{"compound": "4H-SiC", "space_group": "P63mc", "system": "Tc on Si's site, on the hexagonal site of Si, net spin 1 μB at charge 0 and 0 μB at charge -1", "method": "DFT (r2SCAN)", "mass-weighted displacement ΔQ between charge states 0 and -1 [amu^½ Å]": 0.63, "max. atomic displacement, 0/-1 [Å]": 0.06}
{"compound": "baddeleyite-type hafnium(IV) oxide", "system": "pair made of a nitrogen interstitial defect and a hydrogen interstitial defect, net magnetization 1 μB (q = +1), 0 μB (q = 0), metastable geometry for q = +1", "method": "HISS", "remark": "one charge is never the lowest (negative U)", "mass-weighted displacement ΔQ between charge states +1 and 0 [amu^½ Å]": 4.58, "max. atomic displacement, +1/0 [Å]": 0.50}
{"compound": "gallium mononitride", "system": "titanium interstitial defect, total magnetization (μB): 0 for q = +4, 1 for q = +3", "method": "DFT (r2SCAN)", "mass-weighted displacement ΔQ between charge states +4 and +3 [amu^½ Å]": 2.00, "max. atomic displacement, +4/+3 [Å]": 0.18}
{"compound": "beta-Si3N4", "space_group": "P63/m", "system": "Sb on Si's site, net spin 1 μB at charge -2 and 0 μB at charge -3", "method": "DFT (r2SCAN)", "remark": "it has rearranged away from the named sites", "mass-weighted displacement ΔQ between charge states -2 and -3 [amu^½ Å]": 4.37, "max. atomic displacement, -2/-3 [Å]": 0.73}
{"compound": "elemental silicon", "system": "pair made of a substitutional gold atom and a substitutional aluminum atom, total magnetization (μB): 1 for q = -1, 0 for q = -2", "method": "HISS", "mass-weighted displacement ΔQ between charge states -1 and -2 [amu^½ Å]": 2.26, "max. atomic displacement, -1/-2 [Å]": 0.12}
{"compound": "InGaZnO4", "space_group": "P2/m", "system": "Mn on Ga's site, with its cations ordered, net spin 3 μB at charge +1 and 4 μB at charge 0", "method": "HISS", "mass-weighted displacement ΔQ between charge states +1 and 0 [amu^½ Å]": 3.06, "max. atomic displacement, +1/0 [Å]": 0.30}
{"compound": "interstitial H near the a-Al₂O₃/a-InGa₃Zn₂O₈ interface", "system": "0.1 Å from interface 2 in a-InGa₃Zn₂O₈, bonded to 1 O for q = +1 and to 1 Ga + 1 In for q = -1", "method": "hybrid DFT (HSE06)", "remark": "one site in one model; one charge is only metastable; the glass itself may hold the carrier; includes a wider rearrangement of the stack; this method missed its lab check; includes rebonding", "mass-weighted displacement ΔQ between charge states +1 and -1 [amu^½ Å]": 19.9}
{"compound": "α-quartz silicon(IV) oxide", "space_group": "No. 154", "system": "missing silicon atom, net magnetization 1 μB (q = -3), 0 μB (q = -4), metastable geometry for q = -4", "method": "DFT (r2SCAN)", "remark": "an unsure charge correction", "mass-weighted displacement ΔQ between charge states -3 and -4 [amu^½ Å]": 5.54, "max. atomic displacement, -3/-4 [Å]": 0.82}